DFT results

a-InGaZnO4, O atom (bonded to 1 In, 1 Ga and 1 Zn; 3.55 Å from the defect) at interstitial H (charge -1; as a hydroxyl; nearest metals Ga at 2.4 Å, Ga at 2.4 Å, Zn at 2.6 Å, Zn at 3.1 Å and Zn at 3.1 Å) by HSE06 on r²SCAN geometries (remark: such values missed their lab check; a learned potential made the glass; metals trap two of the electrons, and in HSE06 such forms are almost never as stable as charge +1; includes a lasting rearrangement of the glass; the sign means little, as η is near 1) → C_Q(¹⁷O) -3.13 MHz